DFT results

- ordered Ge2.5Si0.5N4 (Pm, monoclinic), neutral point defect Va_Ge (site 5 of 5), vs. pure elements, 28 atoms/cell: PET-OMat-S (machine-learned potential) E_form 8.9 eV
- Pb6SSe3Te2 (Pm, monoclinic), neutral point defect Se_Pb (site 6 of 6), vs. pure elements, 24 atoms/cell: PBE (remark: doubtful: it includes the strain energy of another functional's geometry) E_form 2.2 eV
- ordered Cd0.5Zn0.5SnO3 (R3, rhombohedral), neutral point defect Va_O (4-fold site), vs. pure elements, 40 atoms/cell: SevenNet-0+D3(BJ) (machine-learned potential) E_form 3.8 eV
- HCdOCl (P63mc, hexagonal), neutral point defect Cd_i, vs. pure elements, 32 atoms/cell: MACE-MPA-0 (machine-learned potential) E_form 1.5 eV
- ordered Hf0.75Ti0.25SSe (P3m1, trigonal), neutral point defect Va_Se (site 1 of 4), vs. pure elements, 48 atoms/cell: r2SCAN (remark: doubtful: it includes the strain energy of another functional's geometry) E_form 3.6 eV
- YSc2InN4 (C2/m, monoclinic), neutral point defect Sc_Y, vs. pure elements, 32 atoms/cell: vdW-DF-cx (remark: doubtful: it includes the strain energy of another functional's geometry) E_form -0.2 eV
- ordered Hf0.5Ti0.5Si (Pmc21, orthorhombic), neutral point defect Va_Hf (site 1 of 2), vs. pure elements, 32 atoms/cell: PET-MAD-S 1.6 (machine-learned potential) E_form 3.5 eV
- IrCoCu2Al4 (Cmm2, orthorhombic), neutral point defect Al_Co, vs. pure elements, 32 atoms/cell: LDA (remark: doubtful: it includes the strain energy of another functional's geometry) E_form 2.8 eV